DFT results

| Formula | Symmetry | Case | Functional | Remark | Result |
|---|---|---|---|---|---|
| Ag2 Cu1 Sn3 | R$\bar{3}$c | - | PBEsol | - | volume per atom 21 Å3/atom |
| Hg1 S3 Se1 Zn3 | P3m1 | - | PBEsol | - | K$_{0}$ 68 GPa |
| Ir1 Pd3 | Pm$\bar{3}$m | in the IrRh$_{3}$ lattice | r2SCAN | - | K$_{0}$ 313 GPa |
| Mo1 S5 Se3 Sn3 | Cm | - | HSE06 | - | computed energy gap 0.0 eV |
| Cu4 Ga3 Zn1 | R$\bar{3}$m | - | PET-OMat-S (machine-learned potential) | - | formation enthalpy 0.0 eV/atom |
| Sc4Bi2PSe | P4/mmm | - | LDA | - | volume per atom 22 Å3/atom |
| Be1 Na2 P2 Pb1 | P3m1 | (0001) in-plane biaxial strain of -2% | AK13 | - | computed energy gap 1.1 eV |
| Hg1 Te3 Zn2 | Imm2 | - | PET-OMAD-S (machine-learned potential) | without LO-TO splitting | highest-frequency Γ mode without LO–TO splitting 185 1/cm |